Calculated properties

- MoSSe, bismuth on the molybdenum site (next to 4 S and 2 Se) in a sheet, 25% Bi: r²SCAN calculated max. energy gap near E$_F$ 0.245 eV, calculated energy separation between the highest filled and lowest empty states 0.000 eV